Computed values

* interstitial O in amorphous InGaZnO4 of low density (5.53 g/cm³), at a site where it rests at charge 0 as a peroxide ion, with O bonded to Zn at 1.89 Å, In at 2.10 Å, and O bonded to Ga at 1.88 Å, Zn at 2.13 Å: r²SCAN (remark: a learned potential made the glass; not checked against measurements, and a related check on crystals missed; a single hole may be bound too weakly; one site in one model; includes a lasting rearrangement of the glass) (0/-1) defect level below the bottom of the conduction band 0.64 eV, (-1/-2) defect level below the bottom of the conduction band 0.80 eV, acceptor ionization energy (0/-1) 0.61 eV, (-1/-2) defect level above the top of the valence band 0.45 eV